First-principles data

Formula & Space group & Case & Theory & Remark & Result \\
\hline
Fe-Co-Ni compound FeCo3Ni2 & C2/m & (110) surface, 9.6 Å film & hybrid DFT (HSE06) & doubtful: the run may have ended in a false, metastable or unconverged electronic or spin state & density of states N(E) averaged over approximately E_F ± 0.2 eV 0.229 states/eV per atom; spin polarization near the Fermi level 16.21 %; maximum site-projected spin moment 3.342 Bohr magnetons \\
Ba3Zn2NiO6 & C2 & - & hybrid DFT (HSE06) & - & cell volume per atom 17 Å^3/atom \\
thallium cadmium chloride TlCdCl3 & Imma & point defect Hg_Tl, 1 in 6 & DFT (PBEsol) & - & calculated widest DOS gap near the Fermi level E_F 1.175 eV; calculated gap between the highest occupied and lowest unoccupied levels 0.093 eV \\
calcium zinc germanide CaZnGe & P63/mmc & (11-20) surface, 8.5 Å film & DFT (PBEsol) & - & ionization energy 3.6 eV \\
hafnium zirconium niobium nitride Hf2ZrNbN4 & P4/mmm & - & PBEsol+DMFT & - & largest paramagnetic-state d-shell local moment at long times 0.163 Bohr magnetons; largest instantaneous d-shell moment m_inst 1.617 Bohr magnetons \\
indium gallium phosphide In6GaP7 & P1 & point defect S_P (site 2 of 4), 1 in 14 & hybrid DFT (HSE06) & - & calculated widest DOS gap near the Fermi level E_F 1.200 eV; calculated gap between the highest occupied and lowest unoccupied levels 0.000 eV \\
vanadium cobalt nickel silicide VCoNi2Si5 & Imm2 & (010) surface, 7.6 Å film & HISS & doubtful: it includes the strain energy of another functional's geometry & E_surf 1.9 J m-2 \\
ScInGaCrO6 & R3 & - & DFT (PBEsol) & doubtful & orientationally averaged effective hole mass (harmonic average) 4.947 mₑ \\